Calculated properties

H interstitial close to the Si(110)/SiO₂ interface, bonded to 1 Si (charge +1) or 1 Si (charge -1), 0.3 Å into Si from interface 1 by r2SCAN (remark: one site in one model; the same calculation in HSE06 missed its lab check) -> transition level above valence band of Si (+1/-1) 0.67 eV
phosphorus on the silicon site near the HfO₂/silicon(001) interface, interface 1 (HfO₂ on the upper Si(001) face), 0.4 Å into the Si by TASK (remark: one site in one model; includes a wider rearrangement of the stack; the same calculation in HSE06 missed its lab check) -> transition level above valence band of Si (+1/-1) 0.59 eV
interstitial H near the interface of HfO₂/SiO₂ on Si(001), 2.8 Å into a-SiO₂ from interface 3, where SiO₂ meets HfO₂ (second interface), +1 charge: 1 O neighbour(s), -1 charge: 1 Si neighbour(s) by HISS (remark: one site in one model; its depth differs with its charge; the same calculation in HSE06 missed its lab check) -> transition level above valence band of Si (+1/-1) 1.05 eV
an N vacancy with added H near the interface of Si3N4 on Si(001), 3.7 Å into the amorphous Si3N4 from interface 1 by HISS (remark: one site in one model; the passivant doesn't stay bonded at the defect; its depth differs with its charge; the same calculation in HSE06 missed its lab check) -> transition level above valence band of Si (+2/0) 0.08 eV
Si dangling bond backed by N_2O, with added S, in the interface region of Si₄O₅N₂ on a Si(001) substrate, depth in a-Si₄O₅N₂ = 1.9 Å, relative to interface 1 by HSE06 (remark: one site in one model; a lower structure may be missing; this method missed its lab check) -> transition level above valence band of Si (0/-1) 0.46 eV